DFT results

Ho5CuS4 in I4/m was studied in DFT (r2SCAN), where its volume equals 21.0 Å³/atom.